First-principles data

Mo on Nb's site in amorphous NbN (mean over sites) was studied in RPBE on r²SCAN geometries (remark: not checked against measurements; a learned potential made the glass; the electronic state varies in some hops; sites were chosen for an easy hop of the host's atom), where its Em (hop into adjacent Nb vacancy) equals 1.44 eV and its vacancy-mechanism activation energy referenced to Nb self-diffusion, ΔEm − Eb with Eb positive for attraction equals 0.13 eV.

Ag_Nb substitutional defect in amorphous NbN (sample mean, one value per site) was studied in PBEsol on r²SCAN geometries (remark: not checked against measurements; a learned potential made the glass; only 1 site gave a value; sites were chosen for an easy hop of the host's atom), where its Em (hop into adjacent Nb vacancy) equals 0.99 eV and its vacancy-mechanism activation energy referenced to Nb self-diffusion, ΔEm − Eb with Eb positive for attraction equals -0.02 eV.